First-principles data

Within PBEsol on r2SCAN+rVV10 geometries, a free-standing (011) film of 8 cation layers cut from polar orthorhombic (Pca21) Hf0.5Zr0.5O2 (polar axis c, Hf and Zr in alternate planes, in-plane lattice relaxed, with areas as cut, bare, faces named by its polarization as cut) (remark: not checked against measurements; the film left that phase as it relaxed, and what it became depends on the search) is found to have an excess energy per surface area (mean of both faces, relative to the crystal) of 0.940 J/m², an energy relative to the bulk monoclinic (P21/c) phase of 330.0 meV per cation and a vacuum level at the polarization's positive face minus that at its negative face of 0.00 eV.